1. low-density a-InGaZnO4 (ρ = 5.24 g/cm³), O atom (of a hydroxyl; neighbours Zn at 2.03 Å (which has 4 O), Zn at 2.05 Å (4 O), In at 2.15 Å (5 O); H at 0.969 Å; 0.97 Å from the defect) at an O vacancy holding two H (charge +2; as one H on metal and a hydroxyl; the missing O was bonded to 2 Ga and 1 Zn; nearest metals Ga at 1.8 Å, Zn at 2.0 Å, Ga at 2.7 Å, Zn at 3.1 Å and Zn at 3.6 Å): LAK ΔSCF on r2SCAN geometries (remark: a learned potential made the glass; without the cell's charged background, about 0.2 eV higher per unit of positive charge) ΔEB(O 1s) with respect to the pristine-film O average 2.08 eV
2. TiAl (space group P4/mmm), isolated [001] wire in vacuum, 0.45 nm in diameter,, indices of the four-atom cell, 4 atoms per repeat, as Al2Ti2: r2SCAN bond deficit of the ideal cut normalised to the bulk bond count (r_cut = 3.37 Å) 58 %, undercoordinated atom fraction (as cut, before relaxation) 100 %